| Crystal | Symmetry | Case | Method | Index of refraction n at a wavelength of 589 nm accounting for electron-hole attraction |
|---|---|---|---|---|
| Ba$_2$H$_3$Cl | P$\bar{3}$m1, #164 | - | HSE06+BSE | 2.232 |
| BaRa$_3$F$_8$ | Pm$\bar{3}$m, #221 | - | HSE06+BSE | 1.605 |
| KLuO$_2$ | R3m, #160 | - | HSE06+BSE | 1.927 |
| chalcopyrite-type CuPN$_2$ | - | +0.8% [001] uniaxial strain | HSE06+BSE | 2.415 |